DFT results

| Crystal | Space group | System | Theory | Result |
|---|---|---|---|---|
| YScRuRh | No. 216 | 99Ru Mössbauer spectroscopy | r2SCAN meta-GGA | chemical isomer shift of Ru relative to ruthenium metal -0.22 mm/s; signed quadrupole coupling constant (QCC) of Ru 0.00 mm/s |
| TiNi<sub>2</sub>Ru | No. 123 | 99Ru Mössbauer spectroscopy | r2SCAN meta-GGA | chemical isomer shift of Ru relative to ruthenium metal 0.02 mm/s; signed quadrupole coupling constant (QCC) of Ru -0.47 mm/s; main component V<sub>zz</sub> of the EFG tensor at Ru -6.02 ×10²¹ V/m²; EFG asymmetry (Ru) 0.00 |
| Mn<sub>2</sub>RuGe | No. 216 | 99Ru Mössbauer spectroscopy | r2SCAN meta-GGA | chemical isomer shift of Ru relative to ruthenium metal -0.40 mm/s; signed quadrupole coupling constant (QCC) of Ru 0.02 mm/s; main component V<sub>zz</sub> of the EFG tensor at Ru 0.26 ×10²¹ V/m²; EFG asymmetry (Ru) 0.00 |
| RuPd3Al4 | P4/mmm | 99Ru Mössbauer spectrum | r2SCAN meta-GGA | chemical isomer shift of Ru relative to ruthenium metal -0.44 mm/s; signed quadrupole coupling constant (QCC) of Ru 0.41 mm/s; main component V<sub>zz</sub> of the EFG tensor at Ru 5.23 ×10²¹ V/m²; EFG asymmetry (Ru) 0.00 |
| Sc6RuGa5 | Cmmm | 99Ru Mössbauer spectrum | r2SCAN meta-GGA | chemical isomer shift of Ru relative to ruthenium metal -0.14 mm/s; signed quadrupole coupling constant (QCC) of Ru 0.19 mm/s; main component V<sub>zz</sub> of the EFG tensor at Ru 2.40 ×10²¹ V/m²; EFG asymmetry (Ru) 0.34 |
| Sc<sub>3</sub>RuZn<sub>2</sub> | No. 123 | 99Ru Mössbauer spectroscopy | r2SCAN meta-GGA | chemical isomer shift of Ru relative to ruthenium metal -0.05 mm/s; signed quadrupole coupling constant (QCC) of Ru 0.37 mm/s; main component V<sub>zz</sub> of the EFG tensor at Ru 4.84 ×10²¹ V/m²; EFG asymmetry (Ru) 0.00 |
| Mg<sub>3</sub>Ru<sub>2</sub>IrSn<sub>3</sub> | No. 189 | 99Ru Mössbauer spectroscopy | r2SCAN meta-GGA | chemical isomer shift of Ru relative to ruthenium metal -0.63 mm/s; signed quadrupole coupling constant (QCC) of Ru 0.39 mm/s; main component V<sub>zz</sub> of the EFG tensor at Ru 4.97 ×10²¹ V/m²; EFG asymmetry (Ru) 0.00 |
| Y4RuIr | C2/c | 99Ru Mössbauer spectrum | r2SCAN meta-GGA | chemical isomer shift of Ru relative to ruthenium metal 0.15 mm/s; signed quadrupole coupling constant (QCC) of Ru -1.05 mm/s; main component V<sub>zz</sub> of the EFG tensor at Ru -13.6 ×10²¹ V/m²; EFG asymmetry (Ru) 0.15 |
| NiRuSb<sub>6</sub> | No. 12 | 99Ru Mössbauer spectroscopy | r2SCAN meta-GGA | chemical isomer shift of Ru relative to ruthenium metal -0.45 mm/s; signed quadrupole coupling constant (QCC) of Ru -0.19 mm/s; main component V<sub>zz</sub> of the EFG tensor at Ru -2.41 ×10²¹ V/m²; EFG asymmetry (Ru) 0.06 |
| CoRuIr<sub>2</sub>O<sub>8</sub> | No. 65 | 99Ru Mössbauer spectroscopy | r2SCAN meta-GGA | chemical isomer shift of Ru relative to ruthenium metal -0.17 mm/s; signed quadrupole coupling constant (QCC) of Ru 0.89 mm/s; main component V<sub>zz</sub> of the EFG tensor at Ru 11.5 ×10²¹ V/m²; EFG asymmetry (Ru) 0.44 |
| Zr2RuGa3 | P63/mmc | 99Ru Mössbauer spectrum | r2SCAN meta-GGA | chemical isomer shift of Ru relative to ruthenium metal -0.29 mm/s; signed quadrupole coupling constant (QCC) of Ru 0.37 mm/s; main component V<sub>zz</sub> of the EFG tensor at Ru 4.82 ×10²¹ V/m²; EFG asymmetry (Ru) 0.00 |
| ScRuAl<sub>4</sub> | No. 51 | 99Ru Mössbauer spectroscopy | r2SCAN meta-GGA | chemical isomer shift of Ru relative to ruthenium metal -0.16 mm/s; signed quadrupole coupling constant (QCC) of Ru -0.17 mm/s; main component V<sub>zz</sub> of the EFG tensor at Ru -2.18 ×10²¹ V/m²; EFG asymmetry (Ru) 0.63 |